RPBE//r2SCAN+rVV10 predicts that the reaction Ru(dmbd)(CO)3 → C9H9O3Ru* + H* (by C-H scission; Ru(dmbd)(CO)3 = tricarbonyl(2,3-dimethylbutadiene)ruthenium) on bare W(110) (1.13 nm² cell) (remark: not checked against measurements) has a reaction energy with the products still adsorbed, referenced to the separated reactants of -2.30 eV.
HSE06 on r2SCAN+rVV10 geometries gives a free-standing (100) film of 3 cation layers cut from monoclinic (P21/c) HfO2 (bare) (remark: not checked against measurements; it may have no barrier to the lower form; only metastable; the k-mesh can miss a band edge) an electron affinity χ referenced to the bulk CBM on the side with the higher vacuum level of 3.18 eV and an electron affinity measured from the bulk EC to the lower of the two surface vacuum levels of 1.98 eV.
HSE06 + transition-state theory with r2SCAN prefactors predicts that interstitial H in amorphous In-Zn oxide (In:Zn = 2:1) (168-atom sample no. 1) (remark: a learned potential made the glass; the activation energy is too high, to judge by measurements) has an Ea of defect diffusion in charge state +1, 100–400 °C of 1.30 eV and a log10 of the diffusion prefactor in cm²/s (charge +1, 100 to 400 °C) of -0.4.
a collision-limit estimate on PBE0-D3(BJ) gives the gas-phase reaction InCl2 → InCl + Cl (remark: not checked against measurements) a log10 of an upper bound on the high-pressure rate constant in s⁻¹ at 200 °C of -5.9, a log10 of an upper bound on the high-pressure rate constant in s⁻¹ at 300 °C of -2.2 and a log10 of an upper bound on the high-pressure rate constant in s⁻¹ at 400 °C of 0.4.
HSE06 on r2SCAN+rVV10 geometries predicts that rock-salt AlN co-doped with 16.7 at.% Mg and 16.7 at.% Si (cation basis) (fully relaxed, single Al32Mg8Si8N48 SQS) (remark: not checked against measurements) has a ΔE_VBM with respect to the wurtzite phase (aligned at anion sites) of -0.09 eV and a CBO with respect to the wurtzite phase (anion-aligned, positive if higher than in wurtzite) of 0.66 eV.
B2GP-PLYP-D3(BJ)//ωB97X-D3(BJ) gives electron-impact ion-pair formation of Cr⁺ and O⁻ from gas-phase CrO (remark: not checked against measurements; spin-contaminated) a minimum energy thermochemically required for the reaction at 0 K of 9.35 eV.
r2SCAN gives Hg_Ga in GaN (lowest-energy configuration for each charge state) (remark: not checked against measurements) a lowest eigenvalue of the elastic dipole tensor in charge state 0 (positive for lattice expansion) of 8.0 eV, an intermediate principal elastic dipole component, charge 0 (sign convention: positive = expansive) of 13.1 eV and an elastic dipole tensor, max. principal value (q = 0, > 0 for expansion) of 14.5 eV.
RPBE gives off-center C_W in W5Si3 in I4/mcm (Wyckoff position 16k, occupied by W) (remark: not checked against measurements) a ΔEf relative to the most stable C site (W-rich limit set by E_f = 0 for a native defect) of 1.50 eV, a ΔEf relative to the most stable C site (Si-rich limit set by E_f = 0 for a native defect) of 0.63 eV and a ΔEf relative to the most stable C site (midpoint chemical potentials) of 0.80 eV.
PBE0-D3(BJ) gives gaseous CdI2 a Cd-I internuclear separation (center-ligand) of 2.579 Å, an intrinsic atomic orbital charge on the central Cd of 1.16 e and a central-atom Cd charge from Bader charge analysis of 0.78 e.
PBEsol on rescaled r2SCAN geometries gives the Ti_Al-C_i pair in CuAl2 in I4/mcm (θ phase structure, 96-site supercell, 2.01 Å apart, sharing 2 host neighbours, C beside 2 Al and 2 Cu) (remark: not checked against measurements; the interaction reaches far, so further shells and periodic images may matter) a binding energy Eb (positive values indicate an attractive interaction) of 0.258 eV.
PBEsol gives Pca2_1 HfO2:(La,Gd) with 6.25% La and 6.25% Gd on the cation sublattice and 3.12% charge-compensating V_O on the O sublattice (fully relaxed, single Hf28La2Gd2O62 SQS) an average clamped static dielectric constant of 24.8, a static dielectric constant along the long a axis at fixed strain of 21.1, an εb at fixed strain (static) of 25.4 and a static k value along the polar c axis at fixed strain of 28.0.
r2SCAN-D4//ωB97X-D3(BJ) gives the gas-phase dissociation AlCl(NMe2) → Al(NMe2) + Cl (remark: not checked against measurements) a BDE(0 K) of 3.63 eV.